Calculated properties

With LAK on r2SCAN geometries, we obtain for an O atom (of a hydroxyl; neighbours Ga at 1.95 Å (which has 4 O), Ga at 2.07 Å (5 O), In at 2.53 Å (6 O); H at 0.981 Å; 0.98 Å from the defect) at interstitial H (charge -1; as a hydroxyl; nearest metals Ga at 2.5 Å, Ga at 2.5 Å, Zn at 2.6 Å, Zn at 3.0 Å and In at 3.3 Å) in InGaZnO4 in the amorphous phase (remark: such values missed their lab check; a learned potential made the glass; it may ionize in a larger cell; metals trap two of the electrons, and in HSE06 such forms are almost never as stable as charge +1; includes a lasting rearrangement of the glass; the sign means little, as η is near 1) a ¹⁷O quadrupolar coupling constant C_Q of 5.91 MHz and a η (EFG) of 1.